Calculated properties

r2SCAN gives AgAuBaZn (space group R3m) a hyperbolic bandwidth of 0.00 eV and an average interband dielectric loss factor ε″ over the 800–2500 nm band of 32.
r2SCAN gives AgCu₂Ga₂Sc (space group P3̄m1) a hyperbolic bandwidth of 0.00 eV and an average interband dielectric loss factor ε″ over the 800–2500 nm band of 47.
r2SCAN+rVV10 gives InSn2Se3 (space group Immm) a hyperbolic bandwidth of 0.00 eV and an average interband dielectric loss factor ε″ over the 800–2500 nm band of 21.
r2SCAN gives In₆Ni (space group P4/mmm) a hyperbolic bandwidth of 0.00 eV and an average interband dielectric loss factor ε″ over the 800–2500 nm band of 69.
r2SCAN+rVV10 gives AgTe₅ (space group Cmcm) a hyperbolic bandwidth of 0.00 eV and an average interband dielectric loss factor ε″ over the 800–2500 nm band of 62.
r2SCAN gives Ga₉Sr₃Zn₂ (space group Immm) a hyperbolic bandwidth of 0.00 eV and an average interband dielectric loss factor ε″ over the 800–2500 nm band of 43.
r2SCAN predicts that Ag₅Ca₃ (space group P6̄2m) has a hyperbolic bandwidth of 0.00 eV and an average interband dielectric loss factor ε″ over the 800–2500 nm band of 26.
r2SCAN predicts that Ba₅In₄ (space group C2/m) has a hyperbolic bandwidth of 0.00 eV and an average interband dielectric loss factor ε″ over the 800–2500 nm band of 23.